Calculated properties

crystal; system; theory; remark; Fermi contact hyperfine parameter a of ¹¹⁵In [MHz]; b(¹¹⁵In) (A∥ = a + 2b) [MHz]
c-In₂O₃; Sn(In)–V(In) center, charge -1, spin 1/2, on the In site with 6 O at a mean 2.18 Å and the In site with 6 O at a mean 2.19 Å, about C1 symmetry, nucleus: In with 6 O at 2.08 to 2.28 Å, 2.28 Å from the atom with the most spin; r2SCAN on HSE06 geometries; "this charge is never the stable one; the isotropic part lacks core polarization"; -123; -1.52